{"compound": "PbGe", "space_group": "No. 216", "system": "(110) surface plane, 4.6 Å thick layer", "method": "AM05", "remark": "doubtful: it includes the strain energy of another functional's geometry", "surface energy σ [J m-2]": 0.45}
{"compound": "HfZr₂N₃", "space_group": "No. 59", "system": "(010) surface plane, 9.2 Å thick layer", "method": "DFT-r2SCAN", "remark": "doubtful: it includes the strain energy of another functional's geometry", "surface energy σ [J m-2]": 1.65}
{"compound": "InAlGaAs₃", "space_group": "No. 20", "system": "(110) surface plane, 16.5 Å thick layer", "method": "DFT-PBE", "remark": "doubtful: it includes the strain energy of another functional's geometry", "surface energy σ [J m-2]": 1.02}
{"compound": "CdO", "space_group": "Fm-3m", "system": "(110) surface, 9.9 Å film", "method": "DFT-r2SCAN", "surface energy σ [J m-2]": 1.48, "lab value": "CdO (Fm-3m): mean surface energy = 0.5 J/m² (rough surface enthalpy from heat of dissolution of powder, heat of solution calorimetry)"}
{"compound": "Ta2WCN2", "space_group": "Amm2", "system": "(010) surface, 8.8 Å film", "method": "vdW-DF", "remark": "doubtful: it includes the strain energy of another functional's geometry", "surface energy σ [J m-2]": 3.39}
{"compound": "tetragonal scheelite BiVO₄", "space_group": "No. 88", "system": "(001) surface plane, 5.8 Å thick layer", "method": "DFT-r2SCAN", "surface energy σ [J m-2]": 0.41}
{"compound": "CuPt-ordered Ga₂PAs", "space_group": "No. 160", "system": "(112̄0) surface plane, 7.8 Å thick layer", "method": "DFT-PBE", "surface energy σ [J m-2]": 0.62}
{"compound": "Si₂CGe", "space_group": "No. 160", "system": "(112̄0) surface plane, 3.4 Å thick layer", "method": "SevenNet-l3i5 (machine-learned potential)", "surface energy σ [J m-2]": 0.83}
{"compound": "In₄AlP₄As", "space_group": "No. 160", "system": "(112̄0) surface plane, 4.1 Å thick layer", "method": "PET-OMAD-S (machine-learned potential)", "surface energy σ [J m-2]": 0.58}
{"compound": "YSc₃InN₅", "space_group": "No. 44", "system": "(010) surface plane, 4.6 Å thick layer", "method": "DFT-PBEsol", "surface energy σ [J m-2]": 1.06}
{"compound": "MoCo", "space_group": "No. 123", "system": "(101) surface plane, 4.3 Å thick layer", "method": "SevenNet-0 (machine-learned potential)", "surface energy σ [J m-2]": 2.03}
{"compound": "CrN", "space_group": "P-6m2", "system": "(11-20) surface, 6.6 Å film", "method": "DFT-PBEsol", "remark": "doubtful", "surface energy σ [J m-2]": 3.04}
{"compound": "CuBiOTe", "space_group": "P4/nmm", "system": "(100) surface, 6.0 Å film", "method": "DFT (LDA)", "remark": "doubtful: it includes the strain energy of another functional's geometry", "surface energy σ [J m-2]": 0.72}
{"compound": "Cu3Au-type MnPt₃", "system": "(111) surface plane, 20.1 Å thick layer", "method": "DFT (LDA)", "remark": "doubtful: it includes the strain energy of another functional's geometry", "surface energy σ [J m-2]": 2.22}
{"compound": "α-PbO2-type TiO₂", "system": "(010) surface plane, 11.0 Å thick layer", "method": "SevenNet-l3i5 (machine-learned potential)", "surface energy σ [J m-2]": 0.75, "lab value": "TiO2 (rutile, P42/mnm): mean surface energy = 2.2 J/m² (surface enthalpy)"}
{"compound": "HfGe2", "space_group": "Cmcm", "system": "(001) surface, 9.4 Å film", "method": "MACE-MPA-0 (machine-learned potential)", "surface energy σ [J m-2]": 1.37}
{"compound": "rock salt LaAs", "system": "(001) surface plane, 12.2 Å thick layer", "method": "DFT-r2SCAN", "surface energy σ [J m-2]": 0.63}
{"compound": "TiVC2", "space_group": "R-3m", "system": "(10-10) surface, 4.3 Å film", "method": "DFT-PBE", "surface energy σ [J m-2]": 3.79}
{"compound": "GaAlAsSb", "space_group": "No. 156", "system": "(112̄0) surface plane, 8.3 Å thick layer", "method": "DFT-r2SCAN", "remark": "doubtful: it includes the strain energy of another functional's geometry", "surface energy σ [J m-2]": 0.55}
{"compound": "Au₃CuSn₄", "space_group": "No. 164", "system": "(101̄0) surface plane, 7.4 Å thick layer", "method": "MACE-MPA-0 (machine-learned potential)", "surface energy σ [J m-2]": 0.50}
{"compound": "hcp Cd", "space_group": "P63/mmc", "system": "(10-11) surface, 7.1 Å film", "method": "PET-MAD-S 1.6 (machine-learned potential)", "remark": "doubtful: the cells may differ in a second way, such as a distortion that only some of them made, so their differences needn't come from the stated change", "surface energy σ [J m-2]": 0.52, "lab value": "Cd (phase not stated): mean surface energy = 0.67 J/m² (573 K)"}
{"compound": "La₃Sc", "space_group": "No. 44", "system": "(100) surface plane, 5.4 Å thick layer", "method": "r²SCAN+D3(BJ)-ATM", "remark": "doubtful: it includes the strain energy of another functional's geometry", "surface energy σ [J m-2]": 0.95}
{"compound": "TiW2", "space_group": "Fmmm", "system": "(100) surface, 7.8 Å film", "method": "DFT-PBEsol", "surface energy σ [J m-2]": 3.35}
{"compound": "In5As3Sb2", "space_group": "Imm2", "system": "(100) surface, 6.8 Å film", "method": "MACE-MPA-0 (machine-learned potential)", "surface energy σ [J m-2]": 0.43}